DFT results

According to r²SCAN, an O atom (bonded to 1 In, 1 Ga and 1 Zn at 1.85 to 2.11 Å) in amorphous InGaZnO4 of low density (4.75 g/cm³) (defect-free, quenched sample 2) (remark: such values missed their lab check; a learned potential made the glass) has a C_Q (e²qQ/h) of ¹⁷O of 5.20 MHz and an EFG asymmetry parameter η of 0.22.
At the r²SCAN+rVV10 with PBEsol's Born charges and ε∞ level, a rutile TiO2 supercell (8 formula units) containing 2 oxygen vacancies and 2 Sr substituting for Ti (lowest-energy ordering found, stress-free lattice, symmetry P1, ideal rutile axes chosen so that a ≤ b, single domain, mechanically clamped response at 0 K) (remark: this method missed its lab check; the rutile cell is probably only metastable; the rutile cell is partly reconstructed; functionals give different forms of the rutile cell; undoped rutile TiO2 comes out much too soft) shows a ΔD/(ε0 ΔE) along c between E = ±1 MV/cm of 24.6, an induced polarization at 1 MV/cm in the stiffer direction along the c axis of 2.08 μC/cm², a U_stored (1 MV/cm, E ∥ c, stiffer polarity) of 1.04 J/cm³, a P_ind (1 MV/cm, c axis, softer polarity) of 2.09 μC/cm² and a c-axis energy storage density (ESD) at 1 MV/cm for the softer polarity of 1.05 J/cm³.
At the r²SCAN+rVV10 level, wurtzite Al0.75Sc0.25N with hafnium substituted on 6.25% of cation sites and a compensating cation-vacancy concentration of 2.08% of cation sites (film orientation (0001), -2% biaxial strain, Al32Sc12Hf3N48 simulation cell, one quasi-random structure) shows a volume per cation site of 22.45 Å3, a unit-cell c/a ratio of 1.570, an average internal parameter u of 0.3937 and a mean of the two in-plane normal stresses (positive in tension) of -6.7 GPa.
At the HSE06 on r²SCAN geometries level, an O atom (neighbours Ga at 1.82 Å (which has 4 O), Ga at 1.83 Å (4 O), In at 2.20 Å (4 O); 3.16 Å from the defect) at an O vacancy (charge +1; the missing O was bonded to 1 In and 2 Ga; nearest metals In at 2.1 Å, Ga at 2.3 Å, Ga at 2.4 Å, In at 3.1 Å and Ga at 3.5 Å) in amorphous In-Ga-O with In:Ga = 1:2 (remark: a learned potential made the glass; this form is never the stable one in HSE06) shows a local s spin magnetization inside the PAW sphere of 0.008 electrons and an atomic p spin population (PAW sphere) of 0.045 electrons.
According to r²SCAN, RhLi4H5 in #139 (crystal structure from r2SCAN) has a ballistic conductance per unit area across the (001) plane of 0.420 ×10¹⁵ S/m², a ballistic conductance per unit area across the (100) plane of 0.388 ×10¹⁵ S/m², a ballistic conductance per unit area across the (110) plane of 0.364 ×10¹⁵ S/m², a ballistic conductance per unit area across the (101) plane of 0.435 ×10¹⁵ S/m² and a ballistic conductance per unit area across the (111) plane of 0.439 ×10¹⁵ S/m².
According to HSE06 on r²SCAN+rVV10 geometries, magnesium- and molybdenum-codoped wurtzite AlN, with 12.5% and 4.17% of cation sites occupied, respectively (unstressed, one Al40Mg6Mo2N48 SQS, uniform polarity inversion across the flat-layer hexagonal state) has a calculated bandgap (at the transition state) of 1.38 eV.
At the r²SCAN+rVV10 level, hexafluoroacetylacetone (enol) adsorbed on amorphous Si3N4 with 4.3 NH2 and 4.3 NH per nm² (adsorbed without dissociation, 0.86/nm²) (remark: one small patch, and a learned potential made the glass; the surface is metastable, as it has a lower form; at best metastable, as a reacted form is lower in r2SCAN+rVV10) shows a smallest interatomic distance between non-bonded adsorbate F and surface H atoms of 2.27 Å and a largest Δr(C–F) upon adsorption of 0.014 Å.
At the RPBE//rev-vdW-DF2 level, CH4 adsorbed on the mixed aluminum/nickel-terminated (110) face of NiAl already covered with 5.3 CH3 species per square nanometer (simulation cell of 0.94 nm² in the surface plane) (remark: the same calculation in rev-vdW-DF2 missed its lab check on clean surfaces) shows an E_ads (negative if bound) of 0.07 eV and a ΔΔE_ads vs. clean surface (positive = weaker binding) of 0.02 eV.
According to r²SCAN, a free-standing 1.1 nm thick (111) film of Rh in Fm-3m (5 atomic layers, with 8 O atoms/nm² adsorbed in an ordered layer on the top face) (remark: this method missed its lab check on elements' work functions; magnetic here, unlike the bulk, perhaps spuriously) has a (Φ_top + Φ_bottom)/2 of 5.64 eV.
At the rev-vdW-DF2 level, atomic H adlayer on Al-terminated RuAl(100) (simulation cell of 1.07 nm² in the surface plane) shows a work function at a coverage of 20.5 per nm² of 6.27 eV, an average net Bader charge on each adsorbate at 20.5 nm^-2 of -0.54 e, a work function at a coverage of 22.3 per nm² of 6.85 eV, an average net Bader charge on each adsorbate at 22.3 nm^-2 of -0.55 e, a work function at a coverage of 23.3 per nm² of 6.74 eV and an average net Bader charge on each adsorbate at 23.3 nm^-2 of -0.55 e.
At the ωB97M-V/SMD//B3LYP-D4 with no outer waters level, aqueous [VO2F2(OH)]²⁻ (trigonal bipyramidal, singlet) shows a HOMO energy of -9.904 eV, a LUMO energy (may be a diffuse state) of 0.717 eV, a continuum-model energy of solvation of -914.8 kJ/mol and a μ (center-of-mass origin) of 2.30 D.
At the GGA-PBEsol level, Mo-doped polar orthorhombic (Pca2_1) ZrO2 with Mo on 6.25% of the cation sites and compensating vacancies on 3.12% of the cation sites (zero external stress, single Zr29Mo2O64 SQS cell, concerted ferroelectric switching via tetragonal geometry) (remark: the same calculation in r2SCAN+rVV10 missed its lab check; real films switch at far lower fields) shows an ideal coercive field from the steepest point of the switching energy profile, forward of 9.9 MV/cm and a theoretical intrinsic coercivity from the steepest slope of the polarization-reversal path, backward of 7.1 MV/cm.
At the HSE06 at r²SCAN's lattice level, Ge on Si's site next to interstitial O in alpha-quartz SiO2 in P3221 (charge -2, C1 symmetry, atom: the defect's O, with 1 Si and 1 Ge as neighbours) shows a highest local vibrational mode (LVM) frequency with only this atom allowed to move of 745 1/cm.
According to r²SCAN, Ge (Fd-3m) with Ga on 0.781% of the Ge sites (3.4×10²⁰ cm⁻³) (periodic array of neutral dopants, at the undoped r2SCAN lattice, no spin-orbit coupling, conduction band edge taken at L) (remark: not checked against measurements) has a dopant-induced VB edge shift (host-core reference) of 0.049 eV, a band-unfolding weight of the VBM state of 98 %, a Ga character at the top of the valence band of 1.4 %, an energy shift of the bottom of the conduction band on doping, with the cores of the host atoms lined up of 0.028 eV, an unfolded spectral weight of the conduction band minimum of 99 % and a Ga contribution to the conduction band minimum of 0.4 %.
According to GGA-PBEsol, substitutional Cl on the Co site at the Σ3 (112)[1-10] symmetric tilt grain boundary in CoSi2 (fluorite structure) (1 solute atom per 1.04 nm²) (remark: not checked against measurements; the fracture surfaces are metastable) has a solute-induced change in the work of separation per solute atom in the Rice-Wang model, lowest-energy site on either fracture surface (negative = embrittling) of -4.65 eV.
According to r²SCAN, an O atom (bonded to 2 In and 1 Ga; 2.72 Å from the defect) at interstitial H (charge +1; as a hydroxyl; nearest metals Ga at 2.5 Å, In at 2.6 Å, Zn at 2.7 Å, Ga at 2.9 Å and Ga at 3.3 Å) in amorphous mixed oxide of indium, gallium and zinc in the atomic proportions 1:3:2 (remark: not checked against measurements; a learned potential made the glass; without the cell's charged background, about 0.2 eV higher per unit of positive charge; with the core hole its sign may differ) has an O 1s binding energy shift in the initial-state approximation, relative to the O mean in the pristine film of -0.43 eV and an initial-state ΔBE(O 1s) vs. the same atom without the defect of 0.12 eV.
According to GGA-PBEsol, an O vacancy in an m-HfO2(010) stack contacted on both sides by Mo(110) electrodes (at interface 1, 1.6 Å away from the last atomic plane of the electrode, bonded to 2×Hf and 2×Mo, 9.4×10¹³ cm⁻²) (remark: one site in one model; not checked against measurements) has an E_f at the electrode's EF (O2 molecule reference) of 4.61 eV, an energy change on transferring O from this site to an interstitial site within the gate metal (negative if favorable) of 3.74 eV and an energy to move O from this site to the nearer interface (negative if favorable) of 0.13 eV.
At the harmonic transition-state theory on r²SCAN+rVV10//rev-vdW-DF2 level, the reaction CHCHCHCH* → CHCHCHC* + H* on Mo(110) (remark: the same calculation in rev-vdW-DF2 missed its lab check on barriers) shows a log10 k_fwd (s⁻¹) at 200 °C of 8.5, a log10 k_fwd (s⁻¹) at 300 °C of 9.4, a log10 k_fwd (s⁻¹) at 400 °C of 10.0 and a lg(k_rev/s⁻¹) at 300 °C, site-normalised, unit coverages of 5.0.
At the rev-vdW-DF2 level, CN* dissociation to C* and N* on the Al/Ir termination of IrAl(110) shows a breaking C-N bond distance at the TS of 2.03 Å, an absolute value of the transition-state imaginary frequency, frozen slab of 396 1/cm, a net Bader charge of the adsorbate at the transition state of -1.90 e and a ΔZPE‡ (forward) of -0.07 eV.
At the ωB97M-V without VV10//ωB97X-D3(BJ) level, gaseous Ni(CO)2(PH3) (name: dicarbonyl(phosphine)nickel) shows a dipole moment μ of 2.88 D.
According to scalar-relativistic ωB97M-V, an isolated neutral B–Lu atom pair (lowest state found, classical two-body scattering using the repulsive portion of V(R), COM collision energy) (remark: not checked against measurements) has a σMT(E = 100 eV) of 2.47 Å², a σMT(E = 300 eV) of 1.44 Å², a σMT(E = 1000 eV) of 0.691 Å² and a σMT(E = 3000 eV) of 0.315 Å².
According to rev-vdW-DF2, the reaction SiI3N(CH3)2* → N(CH3)2* + SiI3* on Si-terminated tetragonal WSi2(112) (remark: this method missed its lab check; only an estimate, as no saddle converged; further bonds break past the saddle) has an energy barrier for the surface reaction from the adsorbed initial state of 0.25 eV and a saddle-point energy with respect to the gaseous reactant of -0.96 eV.
According to CCSD(T) with measured sublimation enthalpies, the reaction Ru(dmpd)2(g) + 14 NH3(g) → Ru(s) + 14 HCN(g) + 25 H2(g) (dmpd: 2,4-dimethylpentadienyl) has a 298 K reaction enthalpy of 24.31 eV.
At the rev-vdW-DF2 level, Al-terminated γ-TiAl(110) with one Ti atom replaced by O at a depth of 1.3 Å (hkl relative to the 4-atom cell axes, relaxed O position is off-site) shows a vertical offset of O above the highest atoms of the clean substrate of 0.01 Å, an O offset from the lattice site of 1.91 Å, a nearest-neighbor O–Al distance of 1.84 Å, a nearest-neighbor O–Ti distance of 1.98 Å, a net charge on oxygen (Bader partitioning) of -1.58 e and a largest shift in a host atom's position of 0.32 Å.
According to ωB97M-V//ωB97X-D3(BJ), gaseous HfCl3(OH) (name: trichloro(hydroxo)hafnium) (remark: not checked against measurements) has an IP_vert of 11.66 eV, an AIE of 11.06 eV, an adiabatic electron affinity Eea of 0.66 eV and a vertical photodetachment energy of the anion of 2.14 eV.
According to HSE06 on r²SCAN+rVV10 geometries, a self-supporting (112)-cut sheet of tetragonal anatase (I41/amd) TiO2 made up of 8 layers of cations (before adsorption) (remark: not checked against measurements; the k-mesh can miss a band edge) has a depth of the bulk conduction band minimum below the mean vacuum level of the two faces of 5.26 eV.
According to rev-vdW-DF2//r²SCAN+rVV10, tricarbonyl(trimethylenemethane)ruthenium adsorbed on a full inhibitor layer of bis(dimethylamino)dimethylsilane (bound by SiMe2(NMe2)2 → SiC6H17N2* + ½ H2; 1.2 per nm²) on bare Pt(111) (1.67 nm² cell) (remark: not checked against measurements) has an energy change on adsorption of the intact molecule (negative if bound) of -1.62 eV.
At the CCSD(T)//ωB97X-D3(BJ) level, the gas-phase dissociative ionization e⁻ + PMe2(SMe) → PMe2⁺ + SMe + 2 e⁻ (remark: not checked against measurements) shows a thermochemical reaction threshold ΔE(0 K) of 10.80 eV.
According to PBEsol ΔSCF on r²SCAN+rVV10 geometries, a surface O atom (bonded to W of the adsorbate; accepting an H bond from O; 1.0 Å above the adsorbate-free surface's top heavy atom) beside the adsorbed product of the step O-H* + WF6 → O-WF5* + HF on hydroxylated monoclinic HfO2(-111) surface (2.3 terminal OH/nm², 2.3 bridging OH/nm²) (surface concentration Γ = 0.76 nm⁻²) (remark: its lab check passed, but had no case like this; the product may have lower forms) has an O 1s core-level binding energy (CLBE, from the surface's pre-adsorption vacuum level, aligned to one measured peak) of 536.39 eV and a ΔBE(O 1s) vs. the substrate peak of 1.04 eV.
At the a collision-limit estimate on ωB97M(2)//PBE0-D3(BJ) level, the gas-phase reaction Bi(NMe2) → Bi + NMe2 (remark: not checked against measurements; a ground state's spin is unsure) shows a common logarithm of an upper bound on the high-pressure-limit rate constant in s⁻¹ at 200 °C of -0.5, a common logarithm of an upper bound on the high-pressure-limit rate constant in s⁻¹ at 300 °C of 2.3 and a common logarithm of an upper bound on the high-pressure-limit rate constant in s⁻¹ at 400 °C of 4.3.
According to LAK on r²SCAN geometries, a Ga atom (bonded to 5 O at 1.85 to 2.09 Å) in amorphous Ga2O3 (defect-free, quenched sample 4) (remark: such values missed their lab check; a learned potential made the glass; the sign means little, as η is near 1) has a NQCC C_Q for Ga-71 of -9.1 MHz.
At the PBE0-D3(BJ)//ωB97X-D3(BJ) level, the gas-phase dissociative ionization e⁻ + TaF5(OMe2) → TaF4(OMe2)⁺ + F + 2 e⁻ (remark: not checked against measurements) shows a thermochemical reaction threshold ΔE(0 K) of 12.38 eV.